Calculated properties

At the r²SCAN+rVV10 level, In2 Se1 Te1 in R3m, rhombohedral shows a net moment of 0.00 μB per atom. According to DFT (r2SCAN), ScTiH3 in P4/nmm has a spin polarisation of the current, negative for the minority spin of 0.00 %, a lowest plasma frequency of any direction of 1.68 eV, a highest plasma frequency of any direction of 4.20 eV, a resistivity times mean free path of 14.9 10⁻¹⁶ Ω m², a resistivity times mean free path, along the best axis of 10.8 10⁻¹⁶ Ω m² and a resistivity times mean free path, along the worst axis of 61.2 10⁻¹⁶ Ω m². At the DFT-PBEsol level, the Rh-Zn-Al compound Rh4Zn3Al in Im-3m, cubic shows a net moment of 0.00 μB per atom. At the r²SCAN+rVV10 level, the Ge1 Pt1 Te1(1 1 1) surface in P2_13, cubic (remark: may be polar) shows a surface energy of 1.32 J/m². According to strained cells' stresses (r²SCAN+rVV10), GaAl3Sb4 (gallium aluminum antimonide) in P-43m, cubic has a longitudinal modulus, as AMSET was given it of 101 GPa. At the hybrid DFT (HSE06) level, Cd1 Cs2 Cu1 Ga1 S4 in Ima2, orthorhombic shows a calculated least direct gap of 2.97 eV. At the r²SCAN+rVV10 level, RhIrS3 (rhodium iridium sulfide) in Pca2_1, orthorhombic shows a volume of 15.6 Å³ per atom. At the DFT (r2SCAN) level, Re2RuB6 in Cmcm shows an energy of formation of -0.42 eV per atom. According to r²SCAN+rVV10, ScBr3 (scandium bromide) in R-3c, rhombohedral has a volume of 28.2 Å³ per atom. At the DFT (r2SCAN) level, the In-Pb-Sn compound In8Pb2Sn in R-3m, rhombohedral shows an energy of formation of 0.03 eV per atom. At the r²SCAN+rVV10 level, Ge1 Hg1 S1 in Cmc2_1, orthorhombic shows a density of 6.79 g/cm³, an energy above competing phases of 76 meV/atom and a cohesive energy of 2.73 eV/atom. At the a learned potential, on a structure that the potential relaxed and DFT didn't level, Sr8Au3Si12 in Cmm2 shows a volume by a learned potential, on a structure that it relaxed and DFT didn't of 23.78 Å³ per atom, a formation energy by a learned potential, on a structure that it relaxed and DFT didn't of -0.561 eV per atom and an energy above rivals by a learned potential, on a structure that it relaxed and DFT didn't of 20 meV per atom. At the DFT-PBEsol level, the Hf-Zn compound HfZn2 in P6_3/mmc, hexagonal shows a calculated band gap of 0.00 eV. Experimentally, HfZn2 (cubic Laves, MgCu2 type, Fd-3m) has a band gap of 0 eV (a metal, no gap). According to DFT (r2SCAN), rocksalt InP in Fm-3m, cubic has an energy of formation of -0.10 eV per atom. Experimentally, InP (F-43m) has a formation enthalpy of -88.7 kJ/mol (298 K). At the DFT (r2SCAN) level, La2LuYTi4O10S4 in Amm2 shows an electronic permittivity of 6.23, a lowest optical vibration at Γ of 62 cm⁻¹ and a highest vibration at Γ, with the longitudinal shift of 1025 cm⁻¹. At the optB86b-vdW level, In1 S3 Sb1 in P2_1/m, monoclinic shows an energy of formation of -0.44 eV per atom. At the DFT-PBEsol level, the (1 1 6) surface plane of Ti-V-Tc compound TiVTc4 in P4/mmm, tetragonal shows a surface energy of 3.21 J/m². According to hybrid DFT (HSE06), Br2 Ge1 I2 in F-43m, cubic has a calculated least direct gap of 1.88 eV and a calculated band gap with spin-orbit coupling of 1.72 eV. At the hybrid DFT (HSE06) level, Cd1 S1 Te1 Zn1 in Cc, monoclinic shows an energy of formation of -0.70 eV per atom. According to r²SCAN+rVV10, Hf1 O1 S1 in Pnma, orthorhombic has a bulk modulus of 121 GPa. At the hybrid DFT (HSE06) level, As2 S3 in P6_3, hexagonal shows a calculated band gap of 2.17 eV. Measurements on As2 S3 (amorphous) find an optical gap of 2.32 eV (298 K, Tauc gap). At the DFT (r2SCAN) level, the Hf-Ti-Nb compound HfTiNb4 in P4/mmm, tetragonal shows an energy of formation of 0.05 eV per atom. At the DD-r²SCANH with spin-orbit coupling level, As1 Mo3 Sb4 Te2 in I4/mmm, tetragonal shows an excess of the least direct gap over the band gap by DD-r2SCANH of 0.13 eV. At the hybrid DFT (HSE06) level, Hg1 O5 P1 Rb3 in Cm, monoclinic shows a calculated band gap of 4.08 eV.